First-principles data

Q: What does r2SCAN+rVV10 give for the reaction Y-O + HCl → Y-Cl + H-O of one molecule with one Y-O bond in Y2O3 (amorphous) (at one 2.22 Å bond picked as typical, with the attacked Y bonded to 6 O, and the leaving O to 4 Y at angles of 104°, 106° and 135° to the bond, before the molecule comes) (remark: a learned potential made the glass)?
A: The Bader atomic charge Q of the attacked yttrium centre is 2.21 e and the leaving O Bader charge is -1.44 e.